Computed values

rev-vdW-DF2//r2SCAN+rVV10 run on α-cristobalite SiO2(101) with 4.9 single silanols per nm², reaction B-O-H* + HfCl4 → B-O-HfCl3* + HCl (next cycle's ligand exchange; following O-H* + BCl3 → O-BCl2* + HCl and then O-BCl2* + H2O → O-BCl(OH)* + HCl and then O-BCl(OH)* + H2O → O-B(OH)2* + HCl; the grafted B is bonded to one O of the surface), 1.63 nm² cell (remark: r2SCAN+rVV10 missed its lab check on barriers) finished: transition-state energy relative to the adsorbed state = 0.62 eV, ETS − E(separated reactants) = -0.23 eV, reverse barrier from the adsorbed products = 0.27 eV, energetic span δE, max(Ej − Ei) with state j after state i, desorption included = 0.83 eV
rev-vdW-DF2//r2SCAN+rVV10 run on (110) surface of silicon with every outermost atom terminated by a single hydrogen atom, etch step (*Si)(*SiH)2SiH + CF2(g) → (*SiH)2SiH-CF2-*Si (CF2 inserting into the Si-Si back bond), 1.25 nm² cell (remark: r2SCAN+rVV10 missed its lab check on barriers) finished: intrinsic activation barrier (referenced to the adsorbed reactants) = 1.32 eV, energy of the transition state with respect to the infinitely separated reactants = 1.17 eV, reverse activation energy = 2.36 eV, overall activation energy (maximum energy increase from any state to any subsequent state) = 1.32 eV
HSE06-D3(BJ)//r2SCAN+rVV10 run on fluorinated wurtzite ZnO(10-10), with 11.9 F per nm², ligand transfer F* + B(CH3)3 → CH3* + BF(CH3)2, which hands CH3 to a top Zn atom (originally bonded to 4 F and 1 O), 1.34 nm² cell (remark: r2SCAN+rVV10 missed its lab check on barriers; the surface is metastable, as it has a lower form) finished: ΔE‡ relative to the adsorbed state = 0.64 eV, ETS − E_separated reactants = 0.22 eV, reverse barrier from the adsorbed products = 0.76 eV, highest overall barrier between any state and a later state, with the desorption step counted = 0.64 eV
ωB97M-V//r2SCAN+rVV10 run on amorphous Si3N4 with surface densities of 4.3 NH2 and 4.3 NH per nm², reaction NH2* + benzaldehyde → N=C7H6* + H2O, 1.16 nm² cell (remark: r2SCAN+rVV10 missed its lab check on barriers; its edge-sharing tetrahedra may be unusually reactive; one patch of a glass that a learned potential made; the saddle may be that of another motion; the slab has a lower form) finished: ΔE‡ (from the adsorbed state) = 1.76 eV, energy of the transition state with respect to the separated reactants = 0.91 eV
rev-vdW-DF2//r2SCAN+rVV10 run on clean W(110) surface, reaction Mo(C6H6)2 → C12H11Mo* + H* (by C-H scission) at a full inhibitor layer of acetic acid (bound by AcOH → C2H3O2* + ½ H2; 7.4 per nm²), less one molecule per cell,, 1.48 nm² cell (remark: not checked against measurements; a higher saddle may lie on the way; a lower path may exist; a spectator ligand has slipped on or left its metal) finished: ΔE‡ (from the adsorbed state) = 4.55 eV
rev-vdW-DF2//r2SCAN+rVV10 run on clean Ir(111), reaction OH* → O* + H* (ligand's decomposition on a metal; following H2O → OH* + H), 1.02 nm² cell finished: Ea = 0.92 eV, reverse activation energy = 1.14 eV
RPBE//r2SCAN+rVV10 run on Si0.5Ge0.5(100)-(2×1), with one H on each dimer atom, etch step (*Ge)2(*SiH)GeH + HCl(g) → (*Ge)2(*SiH)GeCl + H2(g) (HCl replacing H), 1.22 nm² cell (remark: r2SCAN+rVV10 missed its lab check on barriers; one random arrangement of the alloy) finished: ΔE‡ relative to the adsorbed state = 1.28 eV, ETS − E_separated reactants = 1.42 eV, reverse barrier from the adsorbed products = 1.96 eV, highest overall barrier between any state and a later state, with the desorption step counted = 1.42 eV
RPBE//r2SCAN+rVV10 run on hydroxyl-terminated α-Al2O3(0001), 15.3 bridging OH per nm², reaction O-H* + SiH(NMe2)3 → O-SiH(NMe2)2* + HNMe2 (first ligand exchange), 1.37 nm² cell (remark: r2SCAN+rVV10 missed its lab check on barriers; a more strongly bound state lies off this path) finished: transition-state energy relative to the adsorbed state = 2.13 eV, energetic span δE, max(Ej − Ei) with state j after state i, desorption included = 2.51 eV
r2SCAN+rVV10 run on amorphous Ta2O5 with 4.7 OH per nm², reaction HfCl4 → HfCl3* + Cl*, 1.27 nm² cell (remark: this method missed its lab check on barriers; an unconfirmed saddle; one patch of a glass that a learned potential made; the slab has a lower form) finished: ΔE‡ (from the adsorbed state) = 0.66 eV, energy of the transition state with respect to the separated reactants = -1.56 eV
rev-vdW-DF2//r2SCAN+rVV10 run on m-WO3(001), clean surface, etch step CH3F(g) → CH3 (on 1 O) + F (on 1 W) (CH3F breaking its C-F bond), 1.08 nm² cell (remark: not checked against measurements) finished: ΔE‡ relative to the adsorbed state = 1.65 eV, ETS − E_separated reactants = 1.04 eV, reverse activation energy = 1.71 eV
rev-vdW-DF2 on r2SCAN+rVV10 geometries run on amorphous Ga2O3, reaction Ga-O + H2O → Ga-OH + H-O of one molecule with one Ga-O bond, at one 1.84 Å bond picked as typical, with the attacked Ga bonded to 5 O, and the leaving O to 3 Ga at angles of 99° and 129° to the bond (remark: barely checked against measurements; a learned potential made the glass; other bonds change too; probably about 0.2 eV too low, to judge by coupled cluster on molecules; the search is unsure in glasses with a metal; includes the molecule's move from another atom, where it may react more easily; the attacked bond doesn't fully break) finished: transition-state energy above the molecule's lowest state beside the bond = 1.90 eV
r2SCAN+rVV10 run on bare TiN(100), reaction [C2H3O2]* + MoF6 → F* + [C2H3O2]MoF5* at a full inhibitor layer of acetic acid (bound by AcOH → C2H3O2* + ½ H2; 5.6 per nm²), 1.78 nm² cell (remark: not checked against measurements; from a constrained structure, not a true saddle; the adsorbed precursor is ionized, so this holds only at about one per cell) finished: ΔE‡ (from the adsorbed state) = 0.59 eV
r2SCAN+rVV10 run on 4H-SiC(000-1) with all other sites capped by H, reaction C2H4(g) → C2H4* (addition to dangling bonds; one C atom bonds to the bare site) at a bare C atom, a neighbouring C bears H, 0.98 nm² cell (remark: this method missed its lab check on barriers) finished: transition-state energy relative to the adsorbed state = 0.10 eV, ETS − E(separated reactants) = -0.10 eV, reverse activation energy = 0.80 eV, overall activation energy, largest rise from any state to a later one = 0.10 eV
rev-vdW-DF2//r2SCAN+rVV10 run on clean Ru(0001) surface, reaction [C4H8S]H* + RuO4 → [C4H8S]ORuO2(OH)* at a full inhibitor layer of butanethiol (bound by BuSH → C4H9S* + ½ H2; 5.7 per nm²), 1.57 nm² cell (remark: not checked against measurements; the adsorbed precursor is ionized, so this holds only at about one per cell) finished: ΔE‡ (from the adsorbed state) = 1.28 eV
r2SCAN+rVV10 run on bare (100)-oriented Ge surface reconstructed into a p(2×2) pattern of tilted dimers, reaction GeCl4 → GeCl3* + Cl*, 1.28 nm² cell (remark: this method missed its lab check on barriers; a lower path may exist) finished: ΔE‡ (from the adsorbed state) = 0.21 eV, energy of the transition state with respect to the separated reactants = -0.26 eV
HSE06-D3(BJ)//r2SCAN+rVV10 run on hydroxylated monoclinic HfO2(-111), with 2.3 terminal OH and 2.3 bridging OH per nm², reaction (O)2HfCl2* + H2O → (O)2HfCl(OH)* + HCl (co-reactant's ligand exchange; following O-H* + HfCl4 → O-HfCl3* + HCl and then O-H* + O-HfCl3* → (O)2HfCl2* + HCl; the grafted Hf is bonded to two O of the surface), 1.31 nm² cell (remark: r2SCAN+rVV10 missed its lab check on barriers; a higher saddle may lie on the way; the products lie above the transition state; the reference surface relaxed to a lower form; the saddle covers only part of the step) finished: transition-state energy relative to the adsorbed state = 1.43 eV, ETS − E(separated reactants) = -0.07 eV, energetic span δE, max(Ej − Ei) with state j after state i, desorption included = 2.02 eV
rev-vdW-DF2//r2SCAN+rVV10 run on clean Al(111), reaction Ru(dmbd)(CO)3 → Ru(dmbd)(CO)2* + CO* (dissociative adsorption; dmbd = 2,3-dimethylbutadiene), 1.10 nm² cell (remark: r2SCAN+rVV10 missed its lab check on barriers; a higher saddle may lie on the way) finished: transition-state energy relative to the adsorbed state = 0.50 eV, ETS − E(separated reactants) = 0.06 eV, reverse activation energy = 0.55 eV, overall activation energy, largest rise from any state to a later one = 0.50 eV
rev-vdW-DF2//r2SCAN+rVV10 run on fluorinated bixbyite In2O3(111) with 3.4 F/nm², ligand transfer F* + SiCl4 → Cl* + SiFCl3, which hands Cl to a top In atom (originally bonded to 3 O and 3 F), 1.78 nm² cell (remark: r2SCAN+rVV10 missed its lab check on barriers) finished: ΔE‡ relative to the adsorbed state = 0.84 eV, ETS − E_separated reactants = 0.47 eV, reverse barrier from the adsorbed products = 1.71 eV, highest overall barrier between any state and a later state, with the desorption step counted = 0.84 eV